DFT results

With r2SCAN+rVV10, we obtain for CaPb3Te4 [Pm-3m] a theoretical band gap of 1.1 eV.
Calculations on monoclinic Li2Ga3AlAs2Te4 [Cm] with DD-r2SCANH with spin-orbit coupling yield a theoretical band gap of 1.6 eV.
Calculations on triclinic K2Ba4Sn7Sb2O24 [P-1] with HSE yield a theoretical band gap of 3.8 eV.
Calculations on rhombohedral La2CuFeO6 [R-3] with HSE yield a theoretical band gap of 1.5 eV.
With HSE, we obtain for hexagonal Ge5Sb2Te8 a theoretical band gap of 0.5 eV.
Calculations on hexagonal BeAlSiO3N [P6_3/m] with HSE yield a theoretical band gap of 6.5 eV.
Calculations on post-perovskite CaPtO3 with DD-RSH-CAM with spin-orbit coupling yield a theoretical band gap of 3.9 eV.
With HSE, we obtain for Li3CoTa2O8 [C2/m] a theoretical band gap of 3.7 eV.
Calculations on monoclinic Li2Ni9Si3O16 [Cm] with r²SCAN yield a theoretical band gap of 1.8 eV.
With r2SCANh, we obtain for triclinic YMg7Al13C14 [P1] a theoretical band gap of 2.4 eV.
With HSE, we obtain for Zn2PtO4 [Imma] a theoretical band gap of 2.3 eV.
With r²SCAN, we obtain for cubic Li2InAl [F-43m] a theoretical band gap of 0.0 eV.
With HSE, we obtain for orthorhombic Na6BP(PO4)2 [Imm2] a theoretical band gap of 1.3 eV.
Calculations on tetragonal AgCdSbSe4 [I-4] with r2SCAN+rVV10 yield a theoretical band gap of 0.9 eV.
Calculations on tetragonal BaAu2O4 [I4_1/a] with r²SCAN yield a theoretical band gap of 1.8 eV.
With GW (G0W0@r2SCAN), we obtain for BN [F-43m] a theoretical band gap of 6.6 eV. As measured, BN (F-43m) has a band gap of 6.4 eV (zincblende, 300 K).